{"formula": "Al at the (11-24)[1-100] symmetric tilt boundary in hexagonal close-packed Ru", "case": "boundary loaded with 1.55 solute atoms per nm²", "xc": "r2SCAN meta-GGA", "remark": "this method missed its lab check", "segregation energy from its most stable site in bulk Ru (negative if bound) (most stable site) [eV]": -0.52}